Calculated properties

r2SCAN gives La₆Ir₃Sb in P2₁/m an electrons per atom (filled shells, La 5d) of 2.1, a band centre from the Fermi level (filled shells, La 5d) of -2.30 eV, an electrons per atom (filled shells, La 4f) of 0.2, a band centre from the Fermi level (filled shells, La 4f) of -2.22 eV, an electrons per atom (filled shells, Ir 5d) of 8.0 and a band centre from the Fermi level (filled shells, Ir 5d) of -2.68 eV.